Computed values

TASK gives O on C's site with added H near the interface of nitrided SiO2 on the polar faces of 4H-SiC (0.9 Å into the 4H-SiC from interface 1, the Si face, (0001), of 4H-SiC against nitrided SiO2) (remark: one site in one model; the same calculation in HSE06 missed its lab check) an E_t − E_v (+3/+1), 4H-SiC of 0.34 eV and an E_t − E_v (+1/-1), 4H-SiC of 2.35 eV.